[DFT (PBE)] Ga3Al5N8 in P3m1, #156, P3m1 order with 38% unlike pairs (remark: doubtful: it includes the strain energy of another functional's geometry): energy relative to the P3m1 ordering with 25% unlike pairs = -0.056 meV atom⁻¹